Simulation summary

MoO2Cl2 on F-terminated wurtzite ZnO(10-10), 11.9 F per nm², coverage 0.75 per nm², intact by r2SCAN+rVV10 (remark: partly dissociated, with a bond stretched by over 18%; the surface is metastable, as it has a lower form; at best metastable, as a reacted form is lower in r2SCAN+rVV10; a bond of the surface opens) → length of the shortest adsorbate-to-surface Cl-Zn bond 2.37 Å, length of the shortest adsorbate-to-surface O-Zn bond 2.03 Å, length of the shortest adsorbate-to-surface Mo-F bond 2.11 Å, length of the shortest adsorbate-to-surface Mo-O bond 1.91 Å, largest Mo-Cl bond length change upon adsorption 0.601 Å, largest Mo-O bond length change upon adsorption 0.064 Å